First-principles data

Q: What does r²SCAN with HSE06 band edges give for Ba on the Cs site (Ba_Cs) in Dion–Jacobson layered perovskite CsBa2Ta3O10 (growth conditions most conducive to defect formation) (remark: further charges may be stable)?
A: The formation energy in the 0 charge state with the Fermi level at the valence band maximum is -0.08 eV.

Task: estimate the r²SCAN with HSE06 band edges result for a Sb-for-W substitution (Sb_W) in orthorhombic WO3 in Pbcn, No. 60 (growth conditions most conducive to defect formation).
Answer: formation energy in the 0 charge state with the Fermi level at the valence band maximum 2.20 eV and formation energy in the -1 charge state with the Fermi level at the valence band maximum 3.03 eV

Q: What does r²SCAN with HSE06 band edges give for Si on the Mg site (Si_Mg) in diopside (CaMgSi2O6) (growth conditions most conducive to defect formation) (remark: further charges may be stable)?
A: The formation energy in the +1 charge state with the Fermi level at the valence band maximum is -0.67 eV.

Task: estimate the r²SCAN with HSE06 band edges result for O on N's site in Mg2GeSiN4 in Pmn21 (site 2a at 0 0.64 0.65, in the growth that favours it most).
Answer: formation energy in the +1 charge state with the Fermi level at the valence band maximum -0.60 eV